DFT results

Crystal, System, Functional, Remark, Result
O vacancy decorated with 2 F atoms in the interfacial region of orthorhombic Hf0.5Zr0.5O2(100) on amorphous Al2O3, 0.0 Å from interface 1 on the amorphous Al2O3 side, HSE, one site in one model, net spin moment (charge state +2) 0.00 μB
"GaN:Zn,Hf (16.7 and 16.7 cat%, respectively), layered hexagonal structure with the layers fixed flat", "in-plane lattice fixed to that of wurtzite (0001) at 0% biaxial strain, one Ga32Zn8Hf8N48 special quasirandom structure", r²SCAN+rVV10, not checked against measurements, lattice constant a 3.259 Å; lattice constant c 4.993 Å